Formula; System; Method; Remark; Energy of the transition state relative to the gas-phase reactant [eV]
CH₃CH₂OH(a) → CH₃CH₂O(a) + H(a) on the Mo(110) surface with a preadsorbed iodine density of 5.3 atoms/nm²; simulation cell of 1.12 nm² in the surface plane; RPBE//rev-vdW-DF2; "the layer rearranges into a higher form than its reference, and a lower one may exist; any barrier to entering the layer is left out"; 0.71